Simulation summary

| formula | case | functional | theoretical gap between the highest occupied and lowest unoccupied levels of the unreacted thin slab (surface states included) [eV] | vacuum-referenced highest occupied level of the unreacted slab [eV] | vacuum-aligned lowest empty level of the slab before the surface reaction [eV] | theoretical transition-state bandgap of the thin slab with surface states included [eV] | theoretical final-state band gap E_g of the thin slab (with surface states, without any gas-phase product) [eV] | E_HOMO (slab, vs. vacuum, after reaction, any gas product removed) [eV] |
|---|---|---|---|---|---|---|---|---|
| (101) face of α-cristobalite (SiO2) bearing 4.9 single silanols (≡Si–OH) per square nanometre | reaction O-H* + Si(OMe)4 → O-Si(OMe)3* + MeOH (first ligand exchange), in-plane supercell area of 1.63 nm² | HSE06-D3(BJ)//r2SCAN+rVV10 | 7.75 | -9.20 | -1.44 | 7.17 | 7.27 | -8.18 |